Calculated properties

[r²SCAN] pentatitanium trisilicide (Ti₅Si₃) in P6₃/mcm, bound He–vacancy pair, with the vacancy on the Si site,, He coordination: 2 Ti, includes vacancy creation, reference states: gaseous He, pure element for removed Si (remark: not checked against measurements): heat of solution without zero-point correction = 5.39 eV, dissolution energy including zero-point vibrational energy = 5.47 eV
[r²SCAN] niobium diboride (NbB₂) in P6/mmm, vanadium dopant on a niobium site (remark: not checked against measurements; the ideal crystal is unstable in this method): dissolution energy of V with elemental bulk V and Nb as reference states = 0.16 eV
[r²SCAN] Nb₄N₃ in I4/mmm, Ga_N center, most stable of the symmetry-inequivalent sites, chemical-potential limits from the pure elements or the onset of spontaneous vacancies, other compounds neglected (remark: not checked against measurements): defect formation energy of dissolved Ga, Nb-rich chemical potentials, bulk Ga reference = 3.86 eV, defect formation energy of dissolved Ga, N-rich chemical potentials, bulk Ga reference = 6.03 eV
[HSE06 on r2SCAN geometries] amorphous ZrO₂ with one added Ir atom, q = -1 e, Fermi level in mid-gap, arithmetic mean over the global-minimum sites of the cells (remark: not checked against measurements; a learned potential made the glass): E_sol (ref. free Ir atom) = -2.39 eV
[rev-vdW-DF2 on r2SCAN+rVV10 geometries] glassy Y₂Si₂O₇, one H2O molecule, most stable site in a single supercell, center 2.55 Å from the nearest unperturbed host atom, shortest guest–host distance d(H–O) = 1.66 Å (remark: not checked against measurements; a learned potential made the glass; for the intact gas, which may also react with the glass): solution energy (relative to the free gas, negative if bound) = -1.06 eV
[RPBE on r2SCAN geometries] Re in P63/mmc, Mg on Re's site (remark: not checked against measurements): solution energy of Mg relative to bulk Mg = 1.49 eV
[PBEsol on r2SCAN geometries] an extra Mo atom in amorphous ZrO2, charge +2, Fermi level at mid-gap, mean over cells' lowest sites (remark: not checked against measurements; a learned potential made the glass; charge or spin leaves the guest in some cells): solution energy relative to bulk Mo = 1.01 eV, E_sol (ref. free Mo atom) = -6.11 eV
[r²SCAN] iridium monosilicide (IrSi) in Pnma, In_Ir center, rich limits from the elemental reference phases or the onset of spontaneous vacancy formation, neglecting secondary compound phases (remark: not checked against measurements): defect formation energy of dissolved In, Ir-rich chemical potentials, bulk In reference = 1.81 eV, defect formation energy of dissolved In, Si-rich chemical potentials, bulk In reference = 0.34 eV
[optB86b-vdW on r2SCAN geometries] niobium trialuminide (NbAl₃) in I4/mmm, Mg_Al center, most favorable crystallographically distinct site (remark: not checked against measurements): dissolution energy of Mg with elemental bulk Mg and Al as reference states = 0.81 eV
[r²SCAN] amorphous W₆₄B₂₀N₁₆ with one added Be atom, geometry-optimized from the largest cavities, site average (remark: not checked against measurements; a learned potential made the glass): solution energy relative to bulk Be = -0.30 eV
[r²SCAN] TaN in P-62m, In on N's site (remark: not checked against measurements; may not be converged with the cell's size): dissolution energy of In with bulk In and N₂ as reference states = 12.14 eV
[PBE0-D3(BJ) on r2SCAN+rVV10 geometries] glassy InGaZnO₄, one Ne atom, most stable site in a single supercell, center 2.15 Å from the nearest unperturbed host atom, shortest guest–host distance d(Ne–O) = 2.40 Å (remark: not checked against measurements; a learned potential made the glass): solution energy (relative to the free gas, negative if bound) = 0.77 eV
[PBEsol on r2SCAN geometries] Ta₅N₆ in P6₃/mcm, Li_Ta center, most favorable crystallographically distinct site (remark: not checked against measurements): dissolution energy of Li with elemental bulk Li and Ta as reference states = -0.98 eV
[PBEsol on r2SCAN geometries] amorphous GeO₂ with one added Ni atom, q = -1 e, Fermi level in mid-gap, arithmetic mean over the global-minimum sites of the cells (remark: not checked against measurements; a learned potential made the glass; charge or spin leaves the guest in some cells): solution energy relative to bulk Ni = 3.36 eV, E_sol (ref. free Ni atom) = -2.10 eV
[RPBE on r2SCAN geometries] Ru2Al3 in I4/mmm, Au on Al's site, the lowest of the inequivalent sites, rich limits set by the pure elements or spontaneous vacancies, ignoring other compounds (remark: not checked against measurements): defect formation energy of dissolved Au, Ru-rich chemical potentials, bulk Au reference = 0.95 eV, defect formation energy of dissolved Au, Al-rich chemical potentials, bulk Au reference = 2.07 eV
[r2SCAN+rVV10 on r2SCAN geometries] amorphous Al₃O₃N with one added Rh atom, q = 0, average of the lowest-energy sites of the cells (remark: not checked against measurements; a learned potential made the glass): solution energy relative to bulk Rh = 2.96 eV, E_sol (ref. free Rh atom) = -2.83 eV